formula, system, functional, remark, result
"adsorbed AlCl3 on a hydroxylated monoclinic ZrO2(-111) slab with 2.3 terminal OH, 2.3 bridging OH and 2.3 H2O per square nanometre", "coverage 0.75 per nm², intact", ωB97M-V//r2SCAN+rVV10, "not checked against measurements; distant slab atoms move, so it may depend on the cell's size; counts from the monomer, though the vapour can be largely dimers; a bond of the surface opens", adsorption energy (negative if bound) -3.52 eV
the reaction SiHCl3* → SiCl3* + H* on Mo(111), -, harmonic transition-state theory on r2SCAN+rVV10//rev-vdW-DF2, the same calculation in rev-vdW-DF2 missed its lab check on barriers; it probably has a faster way to split; the saddle is mainly another motion than the bond's breaking; further bonds break past the saddle, log10 k_fwd (s⁻¹) at 200 °C 12.4; log10 k_fwd (s⁻¹) at 300 °C 12.5; log10 k_fwd (s⁻¹) at 400 °C 12.5; log10 of the backward rate constant in site⁻¹ s⁻¹ at 300 °C and unit coverages -10.7; common logarithm of the reaction probability per molecule striking the surface from the gas at 300 °C 0.0
reaction Cu(hfac)2* → Cu(hfac)* + hfac* on Al-terminated θ-CuAl2(001) precovered with 15.9 Al per nm², "1.83 nm² cell, hfac: hexafluoroacetylacetonate", RPBE//rev-vdW-DF2, it binds differently on the clean surface, "E_TS(covered) − E_TS(clean), both relative to the gas phase 0.73 eV"
oxidation of the Si–Ge bond in SiH2(GeH3)-GeH3 (a cluster model of SiGe) by aqueous H2O2 in the presence of HF, "3 further explicit waters, etchant at 1 mol/L, its parts already together, one-step oxidation", r2SCAN-D4/SMD//B3LYP-D4, this method missed its lab check; the change with temperature is unreliable; ωB97M-V's barriers for Ge and SiGe are far above those from measured etch rates, log10 of the pseudo-first-order Eyring rate constant per bond in s⁻¹ at 80 °C and 1 mol/L preassociated etchant -0.5
"cyclo[CH(SiCl)CHCHCHCH] adsorbed on MoSi2(112), tetragonal polymorph, Si-terminated", -, rev-vdW-DF2, the surface itself rearranges, minimum Si(ads)-Si(surf) bond distance 2.35 Å; smallest bond length between Si of the adsorbate and Mo of the surface 2.56 Å; smallest bond length between C of the adsorbate and Si of the surface 1.95 Å; intra-adsorbate Cl–Si bond length 2.12 Å; intra-adsorbate Si–C bond length 1.93 Å; length of the longest C-C bond within the adsorbed species 1.56 Å
the aqueous equilibrium [Al(H2O)6]³⁺ + C5HF6O2⁻ ⇌ [Al(C5HF6O2)(H2O)4]²⁺ + 2 H2O, "ligand, in any protonation state: hexafluoroacetylacetonate", PBE0-D3(BJ)/SMD//B3LYP-D4 with no outer waters, the same calculation in ωB97M-V/SMD missed its lab check; the method's mean absolute error on like measurements is 8.8 log units, log10 of the association constant at 25 °C 10.1
low-density amorphous InGaZnO4 (mass density 5.53 g/cm³) containing an H_i defect, "charge -1, as a hydroxyl whose O is bonded to Ga at 1.89 Å, In at 2.16 Å, with the next O 1.62 Å from H", r2SCAN meta-GGA, a learned potential made the glass; this method's wavenumbers just missed their lab check, harmonic O–H stretch wavenumber 2831 1/cm; interatomic distance of the O–H bond 1.010 Å; Bader charge of H 0.63 e
w-GaN, (0001) film at -1% biaxial strain, GGA-PBEsol, the same calculation in r2SCAN+rVV10 missed its lab check, ε_xx^∞ (x ⊥ c) 5.75; high-frequency dielectric constant parallel to the c axis 6.02
clean Si(100)-p(2×2) surface with asymmetric dimers, "surface Si atom (bonded to 3 Si, and to O of the adsorbate; 0.4 Å below the adsorbate-free surface's top heavy atom) beside intact adsorbed SiMe3(OMe), coverage 0.85 per nm²", r2SCAN+rVV10, "at best metastable, as a reacted form is lower", d_min(Si–Si) 2.37 Å; max. Si-Si bond distance 2.41 Å; bond length between surface Si and adsorbate O 1.86 Å
amorphous Al2O3 with 7.2 OH/nm², "MoF6 adsorbed on a full inhibitor layer of butylphosphonic acid (bound by BuPO3H2 + OH* → PC4H10O3* + H2O; 5.4 per nm²), less one molecule per cell,, 1.11 nm² cell, gas at 10 Pa", transition-state theory on r2SCAN+rVV10, not checked against measurements; one patch of a glass that a learned potential made; the reference layer relaxed to a lower form; the slab has a lower form; with estimated vibrations, "log10 θ_eq of the intact molecule at 400 °C, neglecting reactions -5.0"
the reaction CH3CH2I* → CH2CH2I* + H* on Ir(111), -, RPBE//rev-vdW-DF2, further bonds break past the saddle, "forward barrier E_a,fwd, referenced to the adsorbed reactant 0.29 eV; E_TS relative to the gas-phase reactant 0.14 eV"
the reaction [Al(N(CH3)2)3]2(g) + 1/2 [RhCl3]2(g) → RhAl(s) + AlCl3(g) + 6 CH3NCH2(g) + 3 H2(g), -, r2SCAN+rVV10//rev-vdW-DF2, "this method missed its lab check, putting depositions too far uphill", reaction energy (electronic) 4.55 eV; reaction Gibbs energy at 200 °C with all gaseous species at partial pressures of 1 bar -2.83 eV; reaction Gibbs energy at 300 °C with all gaseous species at partial pressures of 1 bar -4.13 eV; reaction Gibbs energy at 400 °C with all gaseous species at partial pressures of 1 bar -5.43 eV
reaction Ti(N(CH3)2)2Cl* + Al(CH3)3Cl* → Ti(N(CH3)2)2(CH3)Cl* + Al(CH3)2Cl* on Al-terminated γ-TiAl(110), -, rev-vdW-DF2, this method puts whole depositions too far uphill, Δ_rE for separately adsorbed species -0.51 eV
the reaction Ta(NH)F4* + H* → Ta(NH)F3* + HF* on N-terminated ε-TaN(10-11), -, r2SCAN+rVV10//rev-vdW-DF2, "the same calculation in rev-vdW-DF2 missed its lab check; only an estimate, as no saddle converged; a reactant or product has no intact minimum", activation barrier from reactants adsorbed at infinite separation 2.73 eV
the gas-phase dissociation InCl(OtBu)⁺ → InCl + OtBu⁺ (rearranged), -, ωB97M-V//ωB97X-D3(BJ), not checked against measurements; the ion is at best metastable, 0 K dissociation energy -0.41 eV
gas-phase ion-pair formation e⁻ + GeMe3(NEt2) → GeMe2(NEt2)⁺ + CH3⁻ + e⁻, -, r2SCAN-D4//ωB97X-D3(BJ), not checked against measurements, thermodynamic energy threshold E_thr at 0 K 8.74 eV